Simulation summary

* hexagonal At1 O1 Tl3 (P63/mmc): HSE06 calculated widest gap near the Fermi level 1.737 eV, calculated gap between filled and empty levels 1.737 eV